DFT results

compound	symmetry	theory	remark	result
monoclinic Pd(SeO₃)₂	P2₁/c	r2SCAN	without LO-TO splitting	maximum zone-center phonon frequency (no LO-TO splitting) 805 cm⁻¹
Ca2PtScO6	P21/c	r2SCAN	-	rms displacement of Ca along the a axis at 298 K 0.084 Å; rms displacement u_rms of Ca along [010] at T = 298 K 0.080 Å; r.m.s. amplitude of thermal vibration of Ca along the c-axis at T = 298 K 0.087 Å; rms displacement of Pt along the a axis at 298 K 0.051 Å; rms displacement u_rms of Pt along [010] at T = 298 K 0.049 Å; r.m.s. amplitude of thermal vibration of Pt along the c-axis at T = 298 K 0.050 Å